Calculated properties

pristine α-Al2O3(0001), Co atom (in C11H10Co2O5; bonded to 4 C and Co, and to O of the surface) of the adsorbed product of the step CCTBA → CO* + C11H10Co2O5* (CCTBA dissociates at its Co-C bond), coverage 0.73 × 10¹⁴ cm⁻² / r2SCAN+rVV10 (remark: the product may have lower forms) / d_min(Co–C): 1.74 Å / length of the longest cobalt–carbon bond: 1.94 Å / bond distance R(Co–Co): 2.52 Å / adsorbate–substrate bond distance d(Co–O): 2.18 Å / height h above the top non-H atom of the adsorbate-free slab: 2.1 Å